Simulation summary

| compound | symmetry | method | result |
|---|---|---|---|
| Sr2Pd5Zn5 | Pmmm | r2SCAN meta-GGA | ω_p 4.55 eV; √⟨v_F²⟩ 6.80 ×10⁵ m/s; bulk resistivity × electron mean free path 17.4 ×10⁻¹⁶ Ω m²; ħω_p,min 3.51 eV; ħω_p (max) 6.01 eV; resistivity scaling figure of merit ρλ for the best axis 11.0 ×10⁻¹⁶ Ω m² |
| EuCd | Pm-3m | r2SCAN meta-GGA | ω_p 3.90 eV; √⟨v_F²⟩ 5.08 ×10⁵ m/s; bulk resistivity × electron mean free path 17.6 ×10⁻¹⁶ Ω m² |
| Sr3Sn13 | Amm2 | r2SCAN meta-GGA | ω_p 3.50 eV; √⟨v_F²⟩ 5.62 ×10⁵ m/s; bulk resistivity × electron mean free path 25.2 ×10⁻¹⁶ Ω m²; ħω_p,min 2.55 eV; ħω_p (max) 4.84 eV; resistivity scaling figure of merit ρλ for the best axis 14.8 ×10⁻¹⁶ Ω m² |
| CaEu2AsCl3 | P4/mmm | r2SCAN+rVV10 | ω_p 0.44 eV; √⟨v_F²⟩ 2.05 ×10⁵ m/s; bulk resistivity × electron mean free path 647 ×10⁻¹⁶ Ω m²; ħω_p,min 0.19 eV; ħω_p (max) 0.52 eV; resistivity scaling figure of merit ρλ for the best axis 485 ×10⁻¹⁶ Ω m² |
| ThBi2 | P4/nmm | r2SCAN+rVV10 | ω_p 4.55 eV; √⟨v_F²⟩ 8.74 ×10⁵ m/s; bulk resistivity × electron mean free path 22.7 ×10⁻¹⁶ Ω m²; ħω_p,min 2.98 eV; ħω_p (max) 5.17 eV; resistivity scaling figure of merit ρλ for the best axis 18.3 ×10⁻¹⁶ Ω m² |
| YScGa2 | Amm2 | r2SCAN meta-GGA | ω_p 3.14 eV; √⟨v_F²⟩ 3.68 ×10⁵ m/s; bulk resistivity × electron mean free path 19.6 ×10⁻¹⁶ Ω m²; ħω_p,min 2.64 eV; ħω_p (max) 3.44 eV; resistivity scaling figure of merit ρλ for the best axis 16.0 ×10⁻¹⁶ Ω m² |
| V3Rh2 | I4/mmm | r2SCAN meta-GGA | ω_p 4.25 eV; √⟨v_F²⟩ 2.89 ×10⁵ m/s; bulk resistivity × electron mean free path 8.84 ×10⁻¹⁶ Ω m²; ħω_p,min 3.23 eV; ħω_p (max) 4.68 eV; resistivity scaling figure of merit ρλ for the best axis 7.65 ×10⁻¹⁶ Ω m² |
| ScZr3Sn | P-1 | r2SCAN meta-GGA | ω_p 1.91 eV; √⟨v_F²⟩ 2.14 ×10⁵ m/s; bulk resistivity × electron mean free path 31.0 ×10⁻¹⁶ Ω m²; ħω_p,min 1.65 eV; ħω_p (max) 2.07 eV; resistivity scaling figure of merit ρλ for the best axis 27.0 ×10⁻¹⁶ Ω m² |
| Au5Sn7 | C2/m | r2SCAN meta-GGA | ω_p 5.38 eV; √⟨v_F²⟩ 8.45 ×10⁵ m/s; bulk resistivity × electron mean free path 15.5 ×10⁻¹⁶ Ω m²; ħω_p,min 4.38 eV; ħω_p (max) 6.45 eV; resistivity scaling figure of merit ρλ for the best axis 11.7 ×10⁻¹⁶ Ω m² |
| Y2TiSi2 | P4/mbm | r2SCAN meta-GGA | ω_p 1.36 eV; √⟨v_F²⟩ 1.97 ×10⁵ m/s; bulk resistivity × electron mean free path 56.8 ×10⁻¹⁶ Ω m²; ħω_p,min 1.34 eV; ħω_p (max) 1.40 eV; resistivity scaling figure of merit ρλ for the best axis 54.2 ×10⁻¹⁶ Ω m² |
| CuZn5 | Amm2 | r2SCAN meta-GGA | ω_p 8.09 eV; √⟨v_F²⟩ 13.6 ×10⁵ m/s; bulk resistivity × electron mean free path 10.5 ×10⁻¹⁶ Ω m²; ħω_p,min 7.86 eV; ħω_p (max) 8.23 eV; resistivity scaling figure of merit ρλ for the best axis 10.2 ×10⁻¹⁶ Ω m² |
| La5Sn2N2 | P4/mmm | r2SCAN+rVV10 | ω_p 2.15 eV; √⟨v_F²⟩ 3.83 ×10⁵ m/s; bulk resistivity × electron mean free path 42.1 ×10⁻¹⁶ Ω m²; ħω_p,min 1.40 eV; ħω_p (max) 2.44 eV; resistivity scaling figure of merit ρλ for the best axis 33.6 ×10⁻¹⁶ Ω m² |
| Sr3Au4Al2 | C2/m | r2SCAN meta-GGA | ω_p 3.30 eV; √⟨v_F²⟩ 4.25 ×10⁵ m/s; bulk resistivity × electron mean free path 22.2 ×10⁻¹⁶ Ω m²; ħω_p,min 2.55 eV; ħω_p (max) 4.07 eV; resistivity scaling figure of merit ρλ for the best axis 15.1 ×10⁻¹⁶ Ω m² |
| HfPd7As2 | I4/mmm | r2SCAN meta-GGA | ω_p 3.75 eV; √⟨v_F²⟩ 4.46 ×10⁵ m/s; bulk resistivity × electron mean free path 16.7 ×10⁻¹⁶ Ω m²; ħω_p,min 3.07 eV; ħω_p (max) 4.05 eV; resistivity scaling figure of merit ρλ for the best axis 14.0 ×10⁻¹⁶ Ω m² |
| Nb5Rh4Au | P4/mmm | r2SCAN meta-GGA | ω_p 5.85 eV; √⟨v_F²⟩ 5.09 ×10⁵ m/s; bulk resistivity × electron mean free path 7.72 ×10⁻¹⁶ Ω m²; ħω_p,min 4.79 eV; ħω_p (max) 6.31 eV; resistivity scaling figure of merit ρλ for the best axis 6.55 ×10⁻¹⁶ Ω m² |
| La3Mg2Sn4 | C2/m | r2SCAN meta-GGA | ω_p 2.27 eV; √⟨v_F²⟩ 3.62 ×10⁵ m/s; bulk resistivity × electron mean free path 38.5 ×10⁻¹⁶ Ω m²; ħω_p,min 1.65 eV; ħω_p (max) 2.83 eV; resistivity scaling figure of merit ρλ for the best axis 25.6 ×10⁻¹⁶ Ω m² |